Simulation summary

| crystal | system | theory | remark | θ_max(N–Hf–N) [deg] |
|---|---|---|---|---|
| gaseous HfI(NMe2)3⁻ | doublet, anion of: tris(dimethylamido)iodohafnium | ωB97X-D3(BJ) | the ion is at best metastable | 129 |
| gaseous HfCl(NMe2)3⁺ | doublet, cation of: chlorotris(dimethylamido)hafnium | ωB97X-D3(BJ) | - | 114 |